First-principles data

Q: What does DFT-r2SCAN give for MgIrSn (space group F-43m)?
A: The states at Fermi level with spin-orbit coupling is 0.49 per eV per atom.

Task: estimate the DFT-HSE06 result for Rb2Cr3MoF12 (space group C2/m).
Answer: sizes of the largest moments within atomic spheres (Cr) 3.12 μB and sizes of the largest moments within atomic spheres (Mo) 1.69 μB

Q: What does DFT-r2SCAN give for K$_2$AcIO$_6$ (space group Fm-3m)?
A: The distance to the next valence band is 0.00 eV.

Q: What does DFT-r2SCAN give for Ag$_5$SF$_5$ (space group C2/m)?
A: The states at the Fermi level is 0.43 per eV per atom.

Task: estimate the DFT-r2SCAN result for ScMgIr$_2$ (space group Fm-3m).
Answer: volume 16 Å³ per atom

Q: What does DFT-r2SCAN give for Ti3Mn2Al3 (space group Immm)?
A: The mean Bader basin volume (Ti) is 12.4 Å³, the mean Bader basin volume (Mn) is 16.4 Å³ and the mean Bader basin volume (Al) is 17.5 Å³.

Task: estimate the DFT-r2SCAN result for Cu$_5$Ge (space group R32).
Answer: volume 12 Å³ per atom

Q: What does DFT-r2SCAN give for Ba2MgZn3 (space group Cmcm)?
A: The colour CIELAB (L*) is 81, the colour CIELAB (a*) is -3, the colour CIELAB (b*) is 5 and the colour CIELAB (C*) is 6.

Q: What does DFT-r2SCAN give for Ag3Zn8Ga2 (space group R-3m)?
A: The volume is 16 Å³ per atom.

Q: What does DFT-r2SCAN give for Fe$_3$Co$_2$Pt$_3$ (space group Immm)?
A: The states at the Fermi level is 0.66 per eV per atom.

Task: estimate the DFT-r2SCAN result for NaAcRuH6 (space group P3m1).
Answer: mean Bader charge (Na) 0.84 e, mean Bader charge (Ac) 2.03 e, mean Bader charge (Ru) 0.17 e and mean Bader charge (H) -0.51 e

Task: estimate the r²SCAN+rVV10 result for Sr2ScO3I (space group P4/nmm).
Answer: electrons per atom (filled shells, Sc 3d) 1.3, band centre from the valence band top (filled shells, Sc 3d) -2.26 eV, electrons per atom (filled shells, O 2p) 5.2, band centre from the valence band top (filled shells, O 2p) -1.74 eV, electrons per atom (filled shells, I 5p) 5.6 and band centre from the valence band top (filled shells, I 5p) -1.19 eV